Simulation summary

Formula; Space group; Theory; Remark; Mixing enthalpy with respect to I41/amd WO2 and I41/amd SiO2 [meV/atom]
WSi3O8; C222; r²SCAN; doubtful: the cell and its end members may not have kept one structure; 246.8